DFT results

YScInN3 [I4mm] by DFT (r2SCAN) → length of lattice vector a 3.329 Å, cell length c 14.05 Å, mass per unit volume 6.199 g/cm^3, mean nearest-neighbour distance 2.268 Å, shortest interatomic distance 2.248 Å
HgTe [P3221] by DFT (r2SCAN) → length of lattice vector a 4.685 Å, cell length c 10.41 Å
HfWN2 [P-6m2], substitutional chlorine impurity at the nitrogen site (Cl_N), 1-in-18 replacement by DFT-PBEsol → length of lattice vector a 3.005 Å, cell length c 5.593 Å, average nearest-neighbor distance at the 6-coordinate dopant site 2.494 Å, lattice volume change on a per-atom basis 2.995 %
BaScGeH [P-6m2] by DFT (r2SCAN) → length of lattice vector a 4.717 Å, cell length c 4.763 Å
WS2 [P63/mmc], substitutional iron impurity at the tungsten site (Fe_W), 1-in-8 replacement by PBE+D3(BJ) → length of lattice vector a 3.154 Å, cell length c 12.07 Å, average nearest-neighbor distance at the 6-coordinate dopant site 2.332 Å, lattice volume change on a per-atom basis -0.523 %
Ta2WMo3 [Amm2] by DFT-PBE → length of lattice vector a 3.206 Å, cell parameter along the b axis 4.589 Å, cell length c 13.51 Å, mass per unit volume 13.94 g/cm^3, mean nearest-neighbour distance 2.733 Å, shortest interatomic distance 2.701 Å
Pd [Fm-3m] by DFT (r2SCAN) → length of lattice vector a 3.907 Å, mass per unit volume 11.85 g/cm^3, mean nearest-neighbour distance 2.763 Å, shortest interatomic distance 2.763 Å; vs measured: a = 3.89 Å (fcc), density = 12 g/cm³ (near STP)
HfPd2, (110) film, about 10 Å thick by DFT-PBE → length of lattice vector a 4.851 Å, cell parameter along the b axis 8.760 Å, mean nearest-neighbour distance 2.721 Å, geometric thickness (center to center of the outermost atoms) 7.125 Å
NbTi3C4 [Pmmm], substitutional silicon impurity at the carbon site (Si_C) (site 3 of 3), 1-in-16 replacement by DFT-PBEsol → length of lattice vector a 3.097 Å, cell parameter along the b axis 4.401 Å, cell length c 6.188 Å, average nearest-neighbor distance at the 6-coordinate dopant site 2.345 Å, lattice volume change on a per-atom basis 3.356 %
Ru [Fm-3m] by DFT-PBEsol → length of lattice vector a 3.768 Å, mass per unit volume 12.55 g/cm^3, mean nearest-neighbour distance 2.665 Å, mean nearest-neighbour (NN) distance of ruthenium for a coordination number of 12 2.665 Å; vs measured: Ru (hcp, P63/mmc): density = 12.41 g/cm³ (298 K, uncertain)
PdNiGe2 [Pmn21] by DFT-PBEsol → length of lattice vector a 3.479 Å, cell parameter along the b axis 5.579 Å, cell length c 5.990 Å, mass per unit volume 8.868 g/cm^3, mean nearest-neighbour distance 2.404 Å, shortest interatomic distance 2.399 Å
InAl4P5 [Cm] by DFT-PBE → length of lattice vector a 6.848 Å, cell parameter along the b axis 3.954 Å, cell length c 16.33 Å
WZrS4 [P-6m2] by PBE+D3(BJ) → length of lattice vector a 3.329 Å, cell length c 12.05 Å
Fe3CoNi2 [P4/mmm] by DFT-PBEsol → length of lattice vector a 2.476 Å, cell length c 10.54 Å
BaS2 [C2/c], substitutional arsenic impurity at the sulfur site (As_S), 6.25% As substitution by DFT-PBE → length of lattice vector a 9.360 Å, cell parameter along the b axis 4.802 Å, cell length c 9.119 Å, mean dopant–nearest-neighbour distance 2.256 Å, lattice volume change on a per-atom basis 1.010 %
Ga2AlN3 [P3m1], substitutional silicon impurity at the gallium site (Si_Ga) (site 2 of 2), 1-in-8 replacement by DFT-PBE → length of lattice vector a 3.179 Å, cell length c 7.763 Å, average nearest-neighbor distance at the 4-coordinate dopant site 1.797 Å, lattice volume change on a per-atom basis -0.567 %
nitratine (NaNO3) [R-3c], Mg substituting for Na, 1 in 8 by DFT (r2SCAN) → length of lattice vector a 4.985 Å, cell length c 16.27 Å, average nearest-neighbor distance at the 6-coordinate dopant site 2.105 Å, lattice volume change on a per-atom basis -3.019 %
WMo6C7 [P-6m2] by DFT (r2SCAN) → length of lattice vector a 2.915 Å, cell length c 19.77 Å
HfTiSi4 [F222], substitutional niobium impurity at the hafnium site (Nb_Hf), 1-in-6 replacement by DFT-PBE → length of lattice vector a 4.917 Å, cell parameter along the b axis 8.438 Å, cell length c 8.741 Å, average nearest-neighbor distance at the 10-coordinate dopant site 2.719 Å, lattice volume change on a per-atom basis -0.900 %
SiGe [Imm2], Sb substituting for Ge, 1 in 16 by DFT-PBEsol → length of lattice vector a 3.932 Å, cell parameter along the b axis 6.844 Å, cell length c 6.848 Å, average nearest-neighbor distance at the 4-coordinate dopant site 2.603 Å, lattice volume change on a per-atom basis 1.583 %
Hf6ZrInN8 [I4/mmm] by DFT-PBEsol → length of lattice vector a 6.391 Å, cell length c 9.039 Å
CaMg2S3O12 [P63/m], substitutional lithium impurity at the magnesium site (Li_Mg), 1-in-4 replacement by DFT-PBE → length of lattice vector a 8.553 Å, cell length c 7.407 Å, average nearest-neighbor distance at the 6-coordinate dopant site 2.175 Å, lattice volume change on a per-atom basis 0.219 %
Li2Zn2PAs [R3m], +1.2% biaxial strain in the (0001) plane ({111} of the parent cubic lattice) by DFT-PBE → length of lattice vector a 4.196 Å, cell length c 20.20 Å
CaS [I4/mmm], -1.5% biaxial strain in the (001) plane by DFT-PBE → length of lattice vector a 3.975 Å, cell length c 5.754 Å